Simulation summary

rev-vdW-DF2 run on the reaction Mo(HCl)(NH2)* → Mo(NH2)* + HCl* on Mo/N-terminated β-Mo2N(001) (remark: this method puts whole depositions too far uphill) finished: reaction energy (each species adsorbed separately) = 0.06 eV
r²SCAN with semicore states run on amorphous In-Zn oxide (In:Zn = 2:1), In atom (bonded to 6 O at 2.13 to 2.27 Å), defect-free, quenched sample 2 (remark: such values missed their lab check, which had only other elements; a learned potential made the glass) finished: quadrupole coupling C_Q of ¹¹⁵In = 161 MHz
r²SCAN+rVV10 run on a 2-atom Ru cluster on monolayer WSe2, lowest flat-lying form (remark: the flat form isn't level) finished: shortest Ru-Ru distance within the cluster = 2.30 Å, shortest distance to a surface Se atom = 2.33 Å, net Bader charge on the cluster = 0.32 e, net Hirshfeld spin moment on the cluster = 3.5 μB, adhesion energy against the free cluster frozen in this shape (positive if bound) = 2.24 eV
HSE run on vacant O site near the boundary between non-crystalline HfO2 and non-crystalline SiO2, 2.7 Å into the amorphous HfO2 from interface 1, total charge +1, reaction: H in the O vacancy → the vacancy + H on a nearby anion (remark: one path at one site in one model; not checked against measurements) finished: forward barrier = 3.09 eV, reverse barrier = 0.28 eV, reaction energy (final less initial state) = 2.81 eV
r²SCAN on r²SCAN+rVV10 geometries run on bare W(110), surface W atom (bonded to 10 W, and to Cl of the adsorbate; level with the adsorbate-free surface's top heavy atom; one of 9 alike) beside the adsorbed product of the step MoCl5 → MoCl4* + Cl*, coverage 0.88 per nm² (remark: the product may have lower forms) finished: Bader charge of W (ground state) = 0.12 e, Bader charge of W (with the core hole, counting its charge) = -0.45 e, range of the initial-state W 4f7/2 shifts over the like atoms (highest less lowest) = 0.26 eV
transition-state theory on r²SCAN+rVV10 run on Co(0001), with a full layer of H in fcc hollows, reaction BuSH → SBu* + H* (by S-H scission; BuSH = butanethiol), 0.84 nm² cell, gas at 10 Pa (remark: this method missed its lab check on sticking probabilities) finished: Arrhenius activation energy of the reaction from the adsorbed state (250 °C) = 0.75 eV, log10 of the prefactor of the reaction from the adsorbed state in s⁻¹ (250 °C) = 11.6, log10 of the rate constant of the reaction from the adsorbed state in s⁻¹ (250 °C) = 4.4, log10 of the reverse rate constant in s⁻¹ (250 °C) = 12.4, log10 of the reaction probability per collision (250 °C) = -7.7
ωB97M-V//ωB97X-D3(BJ) run on gas-phase dissociative electron attachment e⁻ + B(NHMe)3 → B(NHMe)2 + NHMe⁻ (remark: not checked against measurements) finished: thermochemical threshold energy at 0 K = 4.75 eV
transition-state theory on ωB97M-V//r²SCAN+rVV10 run on a-Al2O3 with a surface OH coverage of 7.2 per nm², bis(tert-butylimido)bis(dimethylamido)molybdenum adsorbed on a full inhibitor layer of acetylacetone (enol) (bound by Hacac + OH* → C5H7O2* + H2O; 3.6 per nm²), less one molecule per cell,, 1.11 nm² of surface per supercell (remark: not checked against measurements; crowded by its periodic images; one patch of a glass that a learned potential made; the slab has a lower form; with estimated vibrations) finished: Arrhenius activation energy of molecular desorption (250 °C) = 1.13 eV, log10 of the rate constant of molecular desorption in s⁻¹ (150 °C) = 6.2, log10 of the rate constant of molecular desorption in s⁻¹ (250 °C) = 8.8, log10 of the rate constant of molecular desorption in s⁻¹ (350 °C) = 10.5
HSE06 on r²SCAN+rVV10 geometries run on HfO2:(Al,Nb) in the polar Pca2₁ phase, on 3.12% and 3.12% of cation sites respectively, zero stress, one Hf30AlNbO64 SQS supercell, coherent switching path through the t-phase (remark: the tetragonal structure is distorted) finished: computed band gap (at the transition state) = 4.9 eV
transition-state theory on rev-vdW-DF2//r²SCAN+rVV10 run on Si(111), with one OH on each top Si atom, etch step (*Si)3Si(OH) + HCl(g) → (*Si)3SiCl + H2O(g) (HCl replacing OH), 1.15 nm² cell (remark: r2SCAN+rVV10 missed its lab check on barriers; a higher saddle may lie on the way; a lower path may exist; the saddle covers only a later part of the step) finished: log10 of the rate of crossing the barrier in s⁻¹ (from the gas at 1 Torr, per free site, 25 °C) = 0.3, log10 of the rate of crossing the barrier in s⁻¹ (from the gas at 1 Torr, per free site, 250 °C) = 0.9, log10 of the rate of crossing the barrier in s⁻¹ (from the gas at 1 Torr, per free site, 600 °C) = 1.3, log10 of the rate constant of crossing the barrier in s⁻¹ (from the start of the path, 25 °C) = 2.3, log10 of the rate constant of crossing the barrier in s⁻¹ (from the start of the path, 250 °C) = 6.8, log10 of the rate constant of crossing the barrier in s⁻¹ (from the start of the path, 600 °C) = 9.2
HSE06-D3(BJ)//r²SCAN+rVV10 run on adsorbate-free Si(001)-(2×1), reaction BH3(g) → BH2* + H* (dissociative adsorption; BH2 goes to the As atom and H to the Si atom) at the two atoms of one dimer (bare Si and bare As), slab model with a 2.36 nm² lateral cell (remark: r2SCAN+rVV10 missed its lab check on barriers; a barrierless path may exist; a higher saddle may lie on the way; its electronic state is in doubt; other bonds change too; the saddle may be that of another motion) finished: reverse barrier = 0.77 eV
r²SCAN+rVV10 run on the 180° domain wall on (010) in polar orthorhombic (Pca21) HfO2, with the tetragonal pattern reversed and the polar layers shifted by half a cell, strained across the polar axis by 0% along a and +1.5% along b (remark: not checked against measurements; the cell's two walls differ) finished: wall energy = 357.6 mJ/m², barrier for the whole wall to move one step (with oxygen staying in its cation tetrahedron) = 261.5 mJ/m², field that removes the barrier for the whole wall to move at 0 K (with oxygen staying in its cation tetrahedron) = 14 MV/cm